Q: What does DFT (PBEsol) give for Hf2RuGe2 (space group P4/mbm) (remark: without LO-TO splitting)?
A: The maximum zone-center phonon frequency (no LO-TO splitting) is 289 cm-1.

Task: estimate the PET-MAD-S 1.6 (machine-learned potential) result for FrPbSb (space group C2/m) (remark: without LO-TO splitting).
Answer: maximum zone-center phonon frequency (no LO-TO splitting) 127 cm-1

Task: estimate the PET-OMat-S (machine-learned potential) result for Ag2Cu7 (space group R-3) (remark: without LO-TO splitting).
Answer: maximum zone-center phonon frequency (no LO-TO splitting) 218 cm-1

Q: What does PET-MAD-S 1.6 (machine-learned potential) give for Zr3Ru2Si4 (space group C2/m) (remark: without LO-TO splitting)?
A: The maximum zone-center phonon frequency (no LO-TO splitting) is 437 cm-1.

Task: estimate the SevenNet-l3i5 (machine-learned potential) result for IrNiCu4 (space group P4/mmm) (remark: without LO-TO splitting).
Answer: maximum zone-center phonon frequency (no LO-TO splitting) 268 cm-1

Task: estimate the DFT (PBEsol) result for V11Pt (space group Immm) (remark: without LO-TO splitting).
Answer: maximum zone-center phonon frequency (no LO-TO splitting) 309 cm-1

Q: What does DFT (PBEsol) give for BaSr4Ca (space group P4/mmm) (remark: without LO-TO splitting)?
A: The maximum zone-center phonon frequency (no LO-TO splitting) is 132 cm-1.

Q: What does PET-MAD-S 1.6 (machine-learned potential) give for Ba2GaSnAs (space group P2_1/m) (remark: without LO-TO splitting)?
A: The maximum zone-center phonon frequency (no LO-TO splitting) is 250 cm-1.

Q: What does DFT (PBEsol) give for Co4Pd (space group R-3m) (remark: without LO-TO splitting)?
A: The maximum zone-center phonon frequency (no LO-TO splitting) is 287 cm-1.

Q: What does PET-OMat-S (machine-learned potential) give for SrCa2Mg2Ga2 (space group R-3m) (remark: without LO-TO splitting)?
A: The maximum zone-center phonon frequency (no LO-TO splitting) is 236 cm-1.

Task: estimate the MEAM (force field) result for Mn3Co2 (space group C2/c) (remark: without LO-TO splitting).
Answer: maximum zone-center phonon frequency (no LO-TO splitting) 253 cm-1

Task: estimate the DFT (PBEsol) result for MgSc2Ir (space group P4/mmm) (remark: without LO-TO splitting).
Answer: maximum zone-center phonon frequency (no LO-TO splitting) 260 cm-1

Task: estimate the PET-OMat-S (machine-learned potential) result for RbNa2Bi (space group Pmmn) (remark: without LO-TO splitting).
Answer: maximum zone-center phonon frequency (no LO-TO splitting) 170 cm-1

Q: What does DFT (PBEsol) give for CaRh2Ge2 (space group P4/nmm) (remark: without LO-TO splitting)?
A: The maximum zone-center phonon frequency (no LO-TO splitting) is 268 cm-1.

Q: What does PET-OMat-S (machine-learned potential) give for V3CrMn (space group Cmcm) (remark: without LO-TO splitting)?
A: The maximum zone-center phonon frequency (no LO-TO splitting) is 327 cm-1.

Task: estimate the PET-OMat-S (machine-learned potential) result for Ta2Rh2In (space group I4/mmm) (remark: without LO-TO splitting).
Answer: maximum zone-center phonon frequency (no LO-TO splitting) 178 cm-1